With r²SCAN, we obtain for Ru3Sb3Sn4 in Im-3m, cubic a ρ_calc of 9.16 g/cm^3, an energy relative to competing phases of 14 meV atom⁻¹, an atomization energy per atom of 4.15 eV/atom and a density of states at the Fermi energy of 0.04 per eV per atom.

With r²SCAN, we obtain for As2GeHf3Ru3 in P-62m, hexagonal a ρ_calc of 12.16 g/cm^3, an atomization energy per atom of 6.15 eV/atom and a density of states at the Fermi energy of 0.447 per eV per atom.

With r²SCAN, we obtain for Be2CaZn9 in I4_1/amd, tetragonal a ρ_calc of 6.25 g/cm^3, an energy relative to competing phases of 25 meV atom⁻¹, an atomization energy per atom of 2.07 eV/atom and a density of states at the Fermi energy of 0.17 per eV per atom.

Calculations on Ca2LiN2Ni in P4_2/mnm, tetragonal with r²SCAN yield a ρ_calc of 3.18 g/cm^3, an energy relative to competing phases of 18 meV atom⁻¹ and an atomization energy per atom of 4.09 eV/atom.

Calculations on Cu3Dy3Sb4 in I-43d, cubic with r²SCAN yield a ρ_calc of 8.92 g/cm^3 and an energy relative to competing phases of -5 meV atom⁻¹.

Calculations on Cs3CuO3 in Pbca, orthorhombic with r2SCAN+U yield a ρ_calc of 5.35 g/cm^3 and an energy relative to competing phases of 50 meV atom⁻¹.

Calculations on Ca4H12Rh in Im-3m, cubic with r²SCAN yield a ρ_calc of 2.61 g/cm^3, an energy relative to competing phases of 168 meV atom⁻¹, an atomization energy per atom of 2.88 eV/atom and a density of states at the Fermi energy of 0.09 per eV per atom.

With r²SCAN, we obtain for Be2N8Si5 in Pmn2_1, orthorhombic a ρ_calc of 3.27 g/cm^3, an energy relative to competing phases of 84 meV atom⁻¹ and an atomization energy per atom of 5.88 eV/atom.

With r2SCAN+D4, we obtain for Si6As8Se3 in P31m a ρ_calc of 3.98 g/cm^3 and an energy relative to competing phases of 118 meV atom⁻¹.

Calculations on CsHgAlSe3 in P21/c with r²SCAN yield a ρ_calc of 4.88 g/cm^3, an energy relative to competing phases of 41 meV atom⁻¹ and an atomization energy per atom of 3.03 eV/atom.

Calculations on Ca4CdO5 in I4/m with r²SCAN yield a ρ_calc of 4.31 g/cm^3, an energy relative to competing phases of 0 meV atom⁻¹ and an atomization energy per atom of 5.20 eV/atom.

With r²SCAN, we obtain for Co2FeMn in Fm-3m, cubic a ρ_calc of 8.27 g/cm^3, an energy relative to competing phases of 19 meV atom⁻¹, an atomization energy per atom of 4.52 eV/atom and a density of states at the Fermi energy of 0.38 per eV per atom.

Measurements on U3O8 (orthorhombic, Amm2) find a density of 8.3 g/cm³ (293 K). Calculations on U3O8 in P-62m with r²SCAN yield a ρ_calc of 8.44 g/cm^3, an energy relative to competing phases of 6 meV atom⁻¹, an atomization energy per atom of 6.99 eV/atom and a density of states at the Fermi energy of 0.52 per eV per atom.

Calculations on Mn3O8Ti in P-1, triclinic with r2SCAN+U yield a ρ_calc of 4.68 g/cm^3 and an energy relative to competing phases of 14 meV atom⁻¹.

Calculations on AlGaI3Tl in P2_1/m, monoclinic with r2SCAN+rVV10 yield a ρ_calc of 5.53 g/cm^3, an energy relative to competing phases of 269 meV atom⁻¹ and an atomization energy per atom of 2.57 eV/atom.

With r²SCAN, we obtain for ordered Sn0.125Ge0.25Si0.625 in R-3m, rhombohedral a ρ_calc of 3.73 g/cm^3, an energy relative to competing phases of 77 meV atom⁻¹ and an atomization energy per atom of 4.22 eV/atom.

Calculations on ordered SrZr0.5Ti0.5B2O6 in P-1, triclinic with r²SCAN yield a ρ_calc of 3.88 g/cm^3, an energy relative to competing phases of 14 meV atom⁻¹ and an atomization energy per atom of 6.75 eV/atom.

With r2SCAN+rVV10, we obtain for BiNaSb in P-6m2, hexagonal a ρ_calc of 6.79 g/cm^3, an energy relative to competing phases of 123 meV atom⁻¹, an atomization energy per atom of 2.32 eV/atom and a density of states at the Fermi energy of 0.41 per eV per atom.

With r²SCAN, we obtain for Co3Ni in Pm-3m, cubic a ρ_calc of 9.15 g/cm^3, an energy relative to competing phases of 12 meV atom⁻¹, an atomization energy per atom of 4.69 eV/atom and a density of states at the Fermi energy of 0.72 per eV per atom.

As measured, Al2O7Si2 (metakaolinite) has a density of 2.6 g/cm³ (298 K). With r²SCAN, we obtain for Al2O7Si2 in C2/m, monoclinic a ρ_calc of 3.43 g/cm^3, an energy relative to competing phases of 81 meV atom⁻¹ and an atomization energy per atom of 6.38 eV/atom.

Calculations on C6NaS2Sr2 in P3m1, trigonal with r²SCAN yield a ρ_calc of 3.04 g/cm^3, an energy relative to competing phases of 25 meV atom⁻¹, an atomization energy per atom of 5.98 eV/atom and a density of states at the Fermi energy of 0.14 per eV per atom.

Experiment gives AlP (F-43m) a cohesive energy of 4.26 eV per atom (bulk 3D crystal). Experiment gives AlP (cubic, F-43m) a density of 2.4 g/cm³ (300 K). With r2SCAN+rVV10, we obtain for wurtzite AlP in P63mc a ρ_calc of 2.35 g/cm^3, an energy relative to competing phases of -556 meV atom⁻¹ and an atomization energy per atom of 4.37 eV/atom.

Experimentally, Cu2Se (berzelianite, Fm-3m) has a density of 6.835 g/cm³ (X-ray). Experimentally, Cu2Se (phase not stated) has a cohesive energy of 3.34 eV per atom (heats of formation). With r2SCAN+rVV10, we obtain for Cu2Se (cuprous selenide) in P2_1/c, monoclinic a ρ_calc of 6.97 g/cm^3, an energy relative to competing phases of 31 meV atom⁻¹ and an atomization energy per atom of 3.78 eV/atom.

With r2SCAN+U, we obtain for ClLi2O2V in C2/m, monoclinic a ρ_calc of 3.38 g/cm^3 and an energy relative to competing phases of 133 meV atom⁻¹.

With r²SCAN, we obtain for Be2Ge3O8 in Pmn2_1, orthorhombic a ρ_calc of 5.41 g/cm^3, an energy relative to competing phases of 57 meV atom⁻¹ and an atomization energy per atom of 5.35 eV/atom.

With r²SCAN, we obtain for Zn3SiAs2Se2 in P-4m2 a ρ_calc of 5.00 g/cm^3, an energy relative to competing phases of 29 meV atom⁻¹ and an atomization energy per atom of 3.02 eV/atom.

With r²SCAN, we obtain for B3CuS3Se in C2/m, monoclinic a ρ_calc of 3.74 g/cm^3, an energy relative to competing phases of 99 meV atom⁻¹ and an atomization energy per atom of 4.54 eV/atom.

With r²SCAN, we obtain for AgBa4GeHgSb in R3m, rhombohedral a ρ_calc of 6.19 g/cm^3, an energy relative to competing phases of 44 meV atom⁻¹ and an atomization energy per atom of 2.99 eV/atom.

With r²SCAN, we obtain for CaRe4Si2 in Pnnm a ρ_calc of 12.48 g/cm^3, an atomization energy per atom of 6.30 eV/atom and a density of states at the Fermi energy of 0.275 per eV per atom.

With r2SCAN+rVV10, we obtain for Sr6CoAl2Ta3O18 in Immm a ρ_calc of 6.97 g/cm^3, an energy relative to competing phases of -1 meV atom⁻¹ and an atomization energy per atom of 6.61 eV/atom.

Calculations on CdGa2Mg2Sb2Se3 in Imm2, orthorhombic with r²SCAN yield a ρ_calc of 4.62 g/cm^3, an energy relative to competing phases of 77 meV atom⁻¹ and an atomization energy per atom of 3.04 eV/atom.

With r2SCAN+rVV10, we obtain for In7Se2S7 in P-3m1 a ρ_calc of 4.79 g/cm^3, an energy relative to competing phases of 32 meV atom⁻¹ and an atomization energy per atom of 3.54 eV/atom.